* Co2ZrGe2 in I4/mmm, +1.6% biaxial strain in the (110) plane, other dimensions held: HSE calculated band gap 0.00 eV
* Mn₆GaSn₂Si₃ in Cmmm, at 16 GPa: HSE (remark: doubtful: the cell isn't fully relaxed) calculated band gap 0.00 eV